Calculated properties

[r2SCAN+rVV10] (101) MgV2Rh3 surface [P4/mmm], 10.9 Å slab: work function = 4.24 eV
[DFT (PBEsol)] (001) W3GaAl3Ge2 surface [C2], 6.7 Å slab: work function = 4.33 eV
[HSE06 hybrid DFT] Fe2B [I4/mcm], (100) surface, 5.0 Å film (remark: doubtful): work function = 3.16 eV; vs measured: Fe2B (I4/mcm): work function = 3.3 eV
[HSE06 hybrid DFT] (010) ScAlGe surface [Cmcm], 4.9 Å slab: work function = 3.41 eV
[r2SCAN+SOC] AlSnS2 [I4/mcm], (100) surface, 3.9 Å film: work function = 5.06 eV
[DFT (PBEsol)] (10-11) Nb6Cr7 surface [R-3m], 12.5 Å slab: work function = 3.99 eV
[HSE06 hybrid DFT] (001) uranium dodecaboride surface [Fm-3m], 3.7 Å slab: work function = 5.13 eV; vs measured: UB12 (Fm-3m): work function = 2.89 eV (thermionic emission)
[DFT-LDA] YNi2Zn4 [I4/mmm], (100) surface, 9.5 Å film: work function = 3.43 eV
[r2SCAN+D3(BJ)+SOC] MgZrPtPd [F-43m], (110) surface, 11.4 Å film: work function = 3.99 eV
[r2SCAN+D3(BJ)] NbMoS2Se2 [Cm], nanosheet, 2 monolayers (remark: doubtful): work function = 5.72 eV
[DFT-LDA] (11-20) Ti4C2PSe surface [P-6m2], 8.0 Å slab: work function = 4.44 eV
[EV93] (110) SrSb2 surface [P21/m], 12.7 Å slab: work function = 3.79 eV
[SOGGA] (10-10) CaScSe2 surface [R-3m], 3.4 Å slab: work function = 3.89 eV
[HSE12] Sc3Au2Cu [P4/mmm], (101) surface, 12.6 Å film (remark: doubtful): work function = 3.42 eV
[r2SCAN meta-GGA] (110) W2IrPt surface [P4/mmm], 9.6 Å slab: work function = 4.79 eV
[r2SCAN meta-GGA] (11-20) RhCoNiAl3 surface [P3m1], 6.1 Å slab (remark: doubtful): work function = 4.82 eV
[optB88-vdW] (10-10) Ba2Ca7 surface [P-31m], 11.9 Å slab (remark: doubtful): work function = 1.20 eV
[DFT (PBEsol)] AuCu3Al2 [I41/amd], (001) surface, 5.7 Å film (remark: doubtful): work function = 4.56 eV
[DFT (PBEsol)] Ir2Pt, (010) slab, with a thickness of about 12 Å: work function = 5.74 eV
[HSE06 hybrid DFT] (101) PdAuIn4 surface [P4/mmm], 3.7 Å slab (remark: doubtful): work function = 3.97 eV
[HSE06 hybrid DFT] WSnS2Se2, sheet (remark: doubtful): work function = 5.91 eV
[HSE06 hybrid DFT] (10-10) Zr6PdSe2 surface [P-62m], 19.3 Å slab: work function = 3.69 eV
[DFT (PBEsol)] (10-10) CrPdP surface [P-62m], 16.4 Å slab: work function = 4.35 eV
[r2SCAN meta-GGA] RhBi4 [P4/nbm], (110) surface, 6.6 Å film: work function = 4.05 eV